First-principles data

According to r2SCAN, CaRh3Sn2 [P6/mmm, hexagonal] has an interband ε2 (3 eV) of 7.0 and an interband ε2 (5 eV) of 6.2.
According to r2SCAN, Mg3Pt5 [Cmmm, orthorhombic] has a volume of 15.3 Å³/atom.
According to r2SCAN, PdPt5P [P4/mmm] (remark: metallic, and in good metals electrons carry most of the heat) has a bulk over shear modulus of 4.61, a longitudinal sound speed of 4.20 km/s, a transverse sound speed of 1.72 km/s, a mean sound speed of 1.95 km/s, a Debye temperature of 234 K and a minimum lattice thermal conductivity of 0.69 W/(m K).
According to r2SCAN, Ni5Rh4 [I4/mmm] has a unscreened plasma energy of free electrons of 5.39 eV, a least unscreened plasma energy over polarisations of 5.19 eV, a lowest plasmon of 22.96 eV, a plasmonic quality −ε1/ε2 at 633 nm of 0.57, a sunlight absorbed by an opaque piece of 25 % and a daylight through a 10 nm film of 14 %.
According to r2SCAN+U, FeAuO4 [I41md, tetragonal] has a shear modulus of 79.4 GPa, a Young's modulus of 211 GPa, a Poisson ratio of 0.33, a density of 8.05 g/cm³, a hydrostatic bulk modulus of 202 GPa and a universal anisotropy index of 2.9.
According to r2SCAN+U shifted to the HSE06 gap, NaVMo2O8 [C2/m] has a refractive index at long wavelengths of 2.01, an electronic permittivity of 4.05, a refractive index at 589 nm of 2.10, a birefringence at long wavelengths of 0.009, a birefringence at 589 nm of 0.056 and an onset of direct absorption at 1 per μm of 2.65 eV.
According to r2SCAN+U, Ga2CrPuO8 [Cmmm, orthorhombic] has a sizes of spin moments (with spin-orbit coupling, Cr) of 1.75 μB, a sizes of spin moments (with spin-orbit coupling, Pu) of 2.14 μB and a net spin moment (with spin-orbit coupling) of 3.90 μB per formula unit.
According to r2SCAN+rVV10, La4AsP2N [Cmcm, orthorhombic] has a mean Bader basin volume (La) of 23.1 Å³, a mean Bader basin volume (As) of 42.2 Å³, a mean Bader basin volume (P) of 33.1 Å³ and a mean Bader basin volume (N) of 16.6 Å³.
According to r2SCAN, La2Pd2SbP [P-6m2, hexagonal] has an absorption of a small sphere in water (400 to 700 nm) of 14 μm²/μm³ and an absorption of a small sphere in water (700 to 1350 nm) of 2.4 μm²/μm³.
According to r2SCAN, YRh2Ga2 [P4/nmm, tetragonal] has a bulk modulus of 137 GPa.
At the r2SCAN level, Y2Mn12P7 [P-6, hexagonal] shows a mean Bader basin volume (Y) of 14.1 Å³, a mean Bader basin volume (Mn) of 11.5 Å³ and a mean Bader basin volume (P) of 18.6 Å³.
According to r2SCAN, K3Cr11S18 [C2/m] has a distance to the next valence band of its spin of 0.00 eV.
According to r2SCAN, Pt2FeGa [I4/mmm] has a states at Fermi level with spin-orbit coupling of 0.36 per eV per atom.
According to r2SCAN, Ag2PdO2 [Immm, orthorhombic] has a shear modulus of 20.3 GPa, a Young's modulus of 57.3 GPa, a Poisson ratio of 0.41, a density of 8.63 g/cm³, a hydrostatic bulk modulus of 100 GPa and a universal anisotropy index of 4.2.
At the r2SCAN level, BaIn6Sn [P4/mmm] shows a states at Fermi level with spin-orbit coupling of 0.38 per eV per atom.
According to r2SCAN, Mg2Ag6Ga [P42/mnm] has a unscreened plasma energy of free electrons of 6.38 eV, a least unscreened plasma energy over polarisations of 5.93 eV, a lowest plasmon of 8.07 eV, a plasmonic quality −ε1/ε2 at 633 nm of 1.3, a sunlight absorbed by an opaque piece of 21 % and a daylight through a 10 nm film of 30 %.